r2SCAN gives FeRh₅Ti₄ (space group P4/mmm) a calculated VBM–CBM gap of 0.0 eV.

r²SCAN+rVV10 predicts that RaAs (space group P-62m) has a formation energy of -1.1 eV atom⁻¹.